DFT results

rev-vdW-DF2//r2SCAN+rVV10 run on bare tungsten(110), Si2Cl6 adsorbed on a full inhibitor layer of butanethiol (bound by BuSH → C4H9S* + ½ H2; 6.1 per nm²), less one molecule per cell,, A = 1.48 nm² per cell (remark: not checked against measurements; the reference layer relaxed to a lower form) finished: molecular adsorption energy (negative if bound) = -0.46 eV
r2SCAN+rVV10 run on SiO2 (amorphous, Si-CH3 surface density 4.1/nm²), tetrakis(ethylmethylamido)hafnium adsorbed, A = 1.45 nm² per cell (remark: one patch of a glass that a learned potential made; the slab may have a lower form) finished: Δμ per cell on adsorption (positive for positive end outward) = -0.08 e Å, zero-point energy correction to the adsorption energy = 0.04 eV, harmonic-limit adsorption entropy at 250 °C, 1 bar = -217 J/(mol K)
r2SCAN+rVV10 run on clean (100) surface of TiN, reaction C2H5S2* → C2H4 + HS* + S* at a full inhibitor layer of 1,2-ethanedithiol (bound by ethanedithiol → C2H5S2* + ½ H2; 3.4 per nm²), A = 1.78 nm² per cell (remark: a structure isn't fully relaxed; the reference surface relaxed to a lower form) finished: atoms-in-molecules (AIM) charge of the reacting C atom at the transition state = -0.01 e
transition-state theory on optB88-vdW//r2SCAN+rVV10 run on a-HfO2 (6.7 OH/nm²), reaction [C4H9S]* + Y(MeCp)3 → MeCp* + [C4H9S]Y(MeCp)2 (Y(MeCp)3 = tris(methylcyclopentadienyl)yttrium) at a full inhibitor layer of butanethiol (bound by BuSH + OH* → C4H9S* + H2O; 3.3 per nm²), less one molecule per cell,, 1.19 nm² slab cell, gas phase at 10 Pa (remark: not checked against measurements; from a constrained structure, not a true saddle; one patch of a glass that a learned potential made; the constraint may raise the top; the products lie above the transition state; with estimated vibrations) finished: base-10 logarithm of the unimolecular rate constant from the adsorbed state in s⁻¹ at 250 °C = -9.3
transition-state theory on optB88-vdW//r2SCAN+rVV10 run on bare ruthenium(0001), reaction Ru(tmm)(CO)3 → Ru(tmm)(CO)2* + CO* (Ru(tmm)(CO)3 = tricarbonyl(trimethylenemethane)ruthenium) at a full inhibitor layer of imidazole (bound by imidazole → C3H3N2* + ½ H2; 4.4 per nm²), 1.57 nm² slab cell, gas phase at 10 Pa (remark: not checked against measurements; a spectator ligand has slipped on or left its metal; the inhibitors move aside, over an unknown barrier; with estimated vibrations) finished: log10 of the net rate per site in s⁻¹ at 150 °C, ignoring competing reactions = -20.3, log10 of the net rate per site in s⁻¹ at 250 °C, ignoring competing reactions = -16.7, log10 of the net rate per site in s⁻¹ at 350 °C, ignoring competing reactions = -14.2
transition-state theory on rev-vdW-DF2//r2SCAN+rVV10 run on bare copper(111), reaction RuO4 → RuO3* + O* at a full inhibitor layer of butyl(dimethylamino)dimethylsilane (bound by SiMe2(nBu)(NMe2) → SiC8H20N* + ½ H2; 1.3 per nm²), 1.48 nm² slab cell, gas phase at 10 Pa (remark: not checked against measurements; with estimated vibrations) finished: Arrhenius activation energy for reaction from the adsorbed state (250 °C) = 1.18 eV, base-10 logarithm of the unimolecular rate constant from the adsorbed state in s⁻¹ at 250 °C = 1.9, lg(k_rev/s⁻¹), T = 250 °C = 12.3, log10 of forward reaction events per site per second at 250 °C, disregarding the reverse reaction = 1.9
rev-vdW-DF2//r2SCAN+rVV10 run on amorphous Si3N4 with 4.3 NH2 and 4.3 NH per nm², carrying the product of N-H* + MoO2(acac)2 → N-MoO2(acac)* + Hacac, reaction MoO2(acac)* + H2 → MoHO(OH)(acac)*, 2.33 nm² cell (remark: not checked against measurements; its edge-sharing tetrahedra may be unusually reactive; one patch of a glass that a learned potential made; the precursor's own reaction is doubtful; the reference surface relaxed to a lower form; the slab has a lower form) finished: barrier height measured from the adsorbed state = 1.44 eV, transition-state energy relative to the separated reactants = 1.38 eV, reaction energy from the separated reactants to the adsorbed products = 0.51 eV
r2SCAN+rVV10 run on GaN(0001) with 3/4 ML OH and 1/4 ML H2O on the top-layer Ga atoms, Mo(CO)6 adsorbed, A = 1.05 nm² per cell (remark: the polar slab has an unscreened field; the slab has a lower form) finished: d(O_ads–H_surf), shortest = 2.23 angstrom, net Bader charge on the adsorbed molecule = -0.01 e